Calculated properties

monoclinic HfO2 (P21/c), F on O's site, on the O site with 3 Hf neighbours at a mean 2.08 Å, net spin 1 μB at charge 0 and 0 μB at charge -1 by DD-r2SCAN (remark: a lower electronic state was found; such values missed their lab check) -> optical ionization energy (vertical) for electron detrapping from charge -1 1.22 eV